Calculated properties

Task: estimate the WC result for ZrRhAs in Pnma (remark: doubtful).
Answer: density of states within about 0.4 eV of the Fermi level 0.316 states/eV per atom

Task: estimate the r²SCAN-L result for molybdenum incorporated on the platinum sublattice in rhombohedral PtTe in R-3m (1/14 substitution).
Answer: density of states within about 0.4 eV of the Fermi level 0.483 states/eV per atom

Task: estimate the DFT (PBEsol) result for orthorhombic Co5Al3Ga3 in Imm2.
Answer: energy of formation -0.46 eV per atom

Q: What does HSEsol give for monoclinic Ca3Ga4Al2 (010) in C2/m (4.4 Å thick film)?
A: The work function is 2.67 eV.

Task: estimate the mBEEF result for tetragonal Hf2ZrNi (110) in P4/mmm (11.2 Å thick film) (remark: doubtful: it includes the strain energy of another functional's geometry).
Answer: surface energy 1.63 J/m²

Q: What does DFT (r2SCAN) give for a (010) film of MnCr2TaO8 (about 10 Å thick (on the ordered crystal's own axes)) (remark: not the ground state)?
A: The density of states within about 0.2 eV of the Fermi level is 0.341 states/eV per atom, the spin polarisation near the Fermi level is 100 % and the largest spin moment on one atom is 3.241 μB.

Task: estimate the TM result for a neutral palladium vacancy in orthorhombic La2PdSi3 in Fmmm (calculated in a cell of 24 atoms).
Answer: density of states within about 0.4 eV of the Fermi level 0.479 states/eV per atom

Q: What does r²SCAN+rVV10 give for a neutral cadmium vacancy in rhombohedral PbCdSe2 in R3m (calculated in a cell of 28 atoms)?
A: The mean outward shift of the defect site's first shell of neighbours is 0.042 Å and the largest shift of a host atom is 1.133 Å.

Q: What does DFT (PBEsol) give for nickel incorporated on the cobalt sublattice in tetragonal Y2CoPtC in P4/mmm (1/6 substitution)?
A: The substitution energy is -0.04 eV.

Q: What does DFT (PBEsol) give for rhombohedral Mn2ZnC in R-3m?
A: The lowest optical phonon at the zone centre (negative if imaginary) is 121.0 cm⁻¹.

Q: What does PET-OMAD-S+D3(BJ) (machine-learned potential) give for triclinic Bi2IBr5 in P1?
A: The energy of formation is -0.96 eV per atom.

Q: What does optB86b-vdW give for phosphorus incorporated on the sulfur sublattice in orthorhombic Ti3S in Cmcm (1/6 substitution) (remark: doubtful: it includes the strain energy of another functional's geometry)?
A: The substitution energy is 0.26 eV.

Q: What does DFT (PBEsol) give for orthorhombic InSbSe3 (100) in Pnma (5.0 Å thick film)?
A: The mean distance to the nearest neighbour is 2.662 Å, the distance between the film's outermost nuclei is 3.464 Å and the shortest distance between two atoms is 2.586 Å.

Task: estimate the DFT (PBEsol) result for monoclinic TiAl6 in C2/m.
Answer: density of states within about 0.4 eV of the Fermi level 0.640 states/eV per atom

Task: estimate the PBEsol+DMFT result for hexagonal VSn2 (0001) in P6_422 (9.7 Å thick film).
Answer: largest lasting moment of a d shell in the paramagnet 2.895 μB and largest instantaneous moment of a d shell 3.241 μB

Q: What does DFT (r2SCAN) give for orthorhombic HfZr5In6 (001) in Immm (13.2 Å thick film)?
A: The surface energy is 1.29 J/m².

Q: What does DFT (r2SCAN) give for a neutral ruthenium vacancy in tetragonal ScRu2Ge2 in I4/mmm (25-atom cell, chemical potentials of the pure elements)?
A: The defect formation energy is 1.13 eV.

Task: estimate the HSE12+SOC result for the (001) surface of PtSi2 in Pnnm (12.5 Å film).
Answer: theoretical band gap 0.00 eV

Q: What does hybrid DFT (HSE06) give for hexagonal Ti4AuC2As (11-20) in P-6m2 (4.6 Å thick film) (remark: doubtful: it includes the strain energy of another functional's geometry)?
A: The surface energy is 2.18 J/m².

Q: What does AM05 give for orthorhombic La3SnSb2 in Immm?
A: The lowest optical phonon at the zone centre (negative if imaginary) is 56.65 cm⁻¹.

Task: estimate the HLE17 result for tetragonal CsKPdH2 (110) in I4mm (12.0 Å thick film).
Answer: ionization potential 3.47 eV

Q: What does r²SCAN+D3(BJ) give for a two-dimensional crystal of monoclinic InSbS in C2/m (4-layer)?
A: The hole mass (harmonic mean over directions) is 6.618 m_e.

Task: estimate the DFT (PBEsol) result for W2RuPt in I4/mmm.
Answer: density of states within about 0.2 eV of the Fermi level 0.455 states/eV per atom, mean Fermi velocity 6.859 10⁵ m/s, shear modulus (Hill average) 178.4 GPa, Young's modulus (Hill average) 454.3 GPa, elastic constant C11 469.4 GPa and elastic constant C12 312.0 GPa

Task: estimate the DFT (r2SCAN) result for the (101) surface of U3Si in I4/mcm (4.8 Å film).
Answer: work function 3.59 eV

Q: What does hybrid DFT (HSE06) give for tetragonal Hf2CuIn (100) in I4/mmm (4.4 Å thick film) (remark: doubtful: it includes the strain energy of another functional's geometry)?
A: The surface energy is 1.60 J/m².

Task: estimate the HSE12s result for tetragonal Zr4CoGa (110) in P4/mcc (9.2 Å thick film).
Answer: density of states within about 0.2 eV of the Fermi level 0.906 states/eV per atom

Q: What does WC give for monoclinic LaLu5N6 in C2/m?
A: The density of states within about 0.4 eV of the Fermi level is 0.074 states/eV per atom.

Task: estimate the PET-MAD-S 1.6 (machine-learned potential) result for orthorhombic Ta2NbW9 in Immm.
Answer: volume 16.4 Å³ per atom

Q: What does DFT (PBEsol) give for a neutral Ta-on-Pt antisite (site 4 of 5) in TaNbPt14 in P4/mmm (32-atom cell)?
A: The density of states within about 0.4 eV of the Fermi level is 0.796 states/eV per atom.

Task: estimate the DFT (PBEsol) result for tetragonal Co3Ga2 (110) in P4/mmm (4.0 Å thick film).
Answer: work function 4.74 eV

Task: estimate the hybrid DFT (HSE06) result for gold incorporated on the magnesium sublattice (next to 2 S and 4 Se) in tetragonal Mg5S4Se in I4/mmm (1/25 substitution).
Answer: theoretical widest gap near the Fermi level 1.452 eV and theoretical gap between filled and empty levels 0.000 eV

Q: What does DFT (PBEsol) give for the (0001) surface of Ba3Sr3Ca in P63/m (13.7 Å film)?
A: The work function is 2.56 eV.